First-principles data

Al8 Ge1 Ir2(0 1 0) slab (C2/m), 7.1 Å thick film / DFT (r2SCAN) / mean density of states in a window of roughly ±0.2 eV centred on EF: 0.368 states/eV per atom